When Ba8RhPd3 in C222 is calculated with r2SCAN, the average volume per atom is 45.1 Å3/atom.
When tetragonal Rh3MnTi2 in P4/mmm is calculated with r2SCAN, the average volume per atom is 14.6 Å3/atom.
We ran r2SCAN on monoclinic K3Bi5P6O24 in C2/c and found that its average volume per atom is 13.9 Å3/atom.
When orthorhombic IrY3C4 in Immm is calculated with r2SCAN, the average volume per atom is 13.9 Å3/atom.
When Cu2MgO4 in Fd-3m is calculated with r2SCAN, the average volume per atom is 10.2 Å3/atom.
When hexagonal Sn3PdRh2Mg3 in P-62m is calculated with r2SCAN, the average volume per atom is 17.9 Å3/atom.
When monoclinic C8H9NO2 in P21/c is calculated with r2SCAN+rVV10, the average volume per atom is 8.6 Å3/atom.
We ran r2SCAN+rVV10 on monoclinic Pa2Na3KSe6 in C2/m and found that its average volume per atom is 27.5 Å3/atom.